Calculated properties

r2SCAN with HSE06's opening predicts that an a-SiO2/mostly crystalline HfO2 interface with a 50/50 Ra/Zr mixed-oxide layer at 10.9×10¹⁴ cations per cm² (remark: a learned potential made the glass; this method failed its lab check) has a calculated slab bandgap of 4.644 eV. r2SCAN with HSE06 band edges gives the SiO2/Be3Mo interface (remark: a learned potential made the glass; doubtful) a hole barrier height of 5.478 eV.